Computed values

compound; space group; functional; remark; result
CH6N8O5; P21/m; r2SCAN+rVV10 shifted to the HSE06 gap; -; "refractive index in the long-wavelength limit 1.75; high-frequency relative permittivity 3.05; index of refraction n for 589 nm light 1.79; birefringence Δn at long wavelengths 0.594; double refraction for 589 nm light 0.653; V-number 24"
BaSrMg2F8; I-4; r2SCAN shifted to the HSE06 gap; -; "refractive index in the long-wavelength limit 1.43; high-frequency relative permittivity 2.04; index of refraction n for 589 nm light 1.44; birefringence Δn at long wavelengths 0.003; double refraction for 589 nm light 0.003; V-number 100"
RbCa2IO6; Pnnm; r2SCAN shifted to the HSE06 gap; -; "refractive index in the long-wavelength limit 1.76; high-frequency relative permittivity 3.08; index of refraction n for 589 nm light 1.78; birefringence Δn at long wavelengths 0.016; double refraction for 589 nm light 0.016; V-number 48"
LaTeCl; P4/nmm; r2SCAN+rVV10 shifted to the HSE06 gap; -; "refractive index in the long-wavelength limit 2.73; high-frequency relative permittivity 7.44; index of refraction n for 589 nm light 3.05; birefringence Δn at long wavelengths 0.167; double refraction for 589 nm light 0.283; absorption threshold for vertical transitions at α = 1 μm⁻¹ 1.78 eV"
CaSn2F11; Ibam; r2SCAN shifted to the HSE06 gap; -; "refractive index in the long-wavelength limit 1.40; high-frequency relative permittivity 1.96; index of refraction n for 589 nm light 1.41; birefringence Δn at long wavelengths 0.061; double refraction for 589 nm light 0.068; V-number 63"
CsCeMnTe3; Cmcm; r2SCAN+rVV10 shifted to the HSE06 gap; -; "refractive index in the long-wavelength limit 2.29; high-frequency relative permittivity 5.26; index of refraction n for 589 nm light 2.43; birefringence Δn at long wavelengths 0.156; double refraction for 589 nm light 0.212; absorption threshold for vertical transitions at α = 1 μm⁻¹ 2.47 eV"
Ba2HoOsO6; Fm-3m; r2SCAN shifted to the HSE06 gap; 4f levels left out; "refractive index in the long-wavelength limit 2.22; high-frequency relative permittivity 4.91; index of refraction n for 589 nm light 2.38; absorption threshold for vertical transitions at α = 1 μm⁻¹ 2.79 eV; calculated blueshift of the absorption onset from the bandgap 0.90 eV; absorption threshold for vertical transitions at α = 10 μm⁻¹ 2.88 eV"
Sr2SnO2S2; C2/m; r2SCAN shifted to the HSE06 gap; -; "refractive index in the long-wavelength limit 2.16; high-frequency relative permittivity 4.64; index of refraction n for 589 nm light 2.23; birefringence Δn at long wavelengths 0.172; double refraction for 589 nm light 0.212; V-number 20"